Formula  Space group  Case  experiment  Method  Calculated band gap [eV]
ordered GaTe₀.₅S₀.₅  R3m  under uniaxial strain of -3% in the [11̄00] direction  -  GW (G0W0 from r2SCAN)  1.56
orthorhombic Br₃CsPb  Pnma  -  -  WC  2.75
ordered Sn₀.₅Ge₁.₅Pb₃  R3m  -  -  HSE06  0.00
β-berlinite (AlO₄P)  -  -  AlO4P (phase not stated): optical gap = 8.1 eV  evGW@r2SCAN  9.83